r2SCAN run on Ca₃P₆O₆N₈ in P3̄ finished: P–O nearest-neighbor distance = 1.52 Å, P–N nearest-neighbor distance = 1.59 Å, Ca–O nearest-neighbor distance = 2.53 Å
r2SCAN run on SrY2Si3O10 in P-1 finished: Si–O nearest-neighbor distance = 1.59 Å, Y–O nearest-neighbor distance = 2.19 Å, Sr–O nearest-neighbor distance = 2.49 Å
r²SCAN+rVV10 run on KCuUSe₃ in Cmcm finished: Cu–Se nearest-neighbor distance = 2.42 Å, U–Se nearest-neighbor distance = 2.83 Å, K–Se nearest-neighbor distance = 3.28 Å
r2SCAN run on KBe2(BO3)F2 in R32 finished: B–O nearest-neighbor distance = 1.37 Å, Be–F nearest-neighbor distance = 1.52 Å, K–F nearest-neighbor distance = 2.74 Å
r²SCAN+rVV10 run on CsLuCdTe₃ in Cmcm finished: Cd–Te nearest-neighbor distance = 2.78 Å, Lu–Te nearest-neighbor distance = 3.06 Å, Cs–Te nearest-neighbor distance = 3.82 Å
r2SCAN run on Ca11Si4O18S in I4/mmm finished: Si–O nearest-neighbor distance = 1.63 Å, Ca–O nearest-neighbor distance = 2.21 Å, Ca–S nearest-neighbor distance = 3.14 Å
r2SCAN run on Ho₃ScO₆ in R3̄ finished: Sc–O nearest-neighbor distance = 2.10 Å, Ho–O nearest-neighbor distance = 2.20 Å
r²SCAN+rVV10 run on RbNdTe₄ in P4/nbm finished: shortest Te–Te distance = 2.80 Å, Nd–Te nearest-neighbor distance = 3.27 Å, Rb–Te nearest-neighbor distance = 3.75 Å
r²SCAN+rVV10 run on indium(III) telluride in Cc finished: In–Te nearest-neighbor distance = 2.73 Å
r2SCAN run on Li2CdGeO4 in Pmn21 finished: Ge–O nearest-neighbor distance = 1.76 Å, Li–O nearest-neighbor distance = 1.94 Å, Cd–O nearest-neighbor distance = 2.17 Å
r2SCAN run on LiLa4AuO8 in Cmmm finished: Au–O nearest-neighbor distance = 2.01 Å, Li–O nearest-neighbor distance = 2.05 Å, La–O nearest-neighbor distance = 2.39 Å
r2SCAN run on GeNb₂O₆ in C2/c finished: Nb–O nearest-neighbor distance = 1.83 Å, Ge–O nearest-neighbor distance = 1.92 Å
r²SCAN+rVV10 run on ordered Bi₂Se₁.₅S₁.₅ in Pmc2₁ finished: Bi–S nearest-neighbor distance = 2.69 Å, Bi–Se nearest-neighbor distance = 2.72 Å
r²SCAN+U run on TlCdFeF₆ in P3̄1c finished: Fe–F nearest-neighbor distance = 1.95 Å, Cd–F nearest-neighbor distance = 2.24 Å, Tl–F nearest-neighbor distance = 2.79 Å
r2SCAN run on CaTi₃O₇ in Pnma finished: Ti–O nearest-neighbor distance = 1.66 Å, Ca–O nearest-neighbor distance = 2.27 Å
r²SCAN+rVV10 run on GeSb₄Te₄ in P3̄m1 finished: shortest Sb–Sb distance = 2.91 Å, Ge–Te nearest-neighbor distance = 2.98 Å, Sb–Te nearest-neighbor distance = 3.00 Å
r²SCAN+rVV10 run on Mg4Se3S in R3m finished: Mg–S nearest-neighbor distance = 2.45 Å, Mg–Se nearest-neighbor distance = 2.55 Å
r2SCAN run on MgZrO3 in R3c finished: Zr–O nearest-neighbor distance = 2.04 Å, Mg–O nearest-neighbor distance = 2.05 Å
r²SCAN+rVV10 run on Rb₂PrCl₅ in Pnma finished: Pr–Cl nearest-neighbor distance = 2.78 Å, Rb–Cl nearest-neighbor distance = 3.23 Å
r2SCAN run on LuBi2O4I in P4/mmm finished: Bi–O nearest-neighbor distance = 2.23 Å, Lu–O nearest-neighbor distance = 2.36 Å, Bi–I nearest-neighbor distance = 3.64 Å
r2SCAN run on pyrochlore gadolinium hafnate finished: Hf–O nearest-neighbor distance = 2.07 Å, Gd–O nearest-neighbor distance = 2.28 Å
r²SCAN+U run on Co₂Si(P₂O₇)₂ in C2/c finished: P–O nearest-neighbor distance = 1.49 Å, Si–O nearest-neighbor distance = 1.60 Å, Co–O nearest-neighbor distance = 1.99 Å
r2SCAN run on BiTiRuO₆ in P312 finished: Ru–O nearest-neighbor distance = 1.95 Å, Ti–O nearest-neighbor distance = 1.96 Å, Bi–O nearest-neighbor distance = 2.36 Å
r²SCAN+rVV10 run on indium(I) sulfide in P31m finished: In–S nearest-neighbor distance = 2.68 Å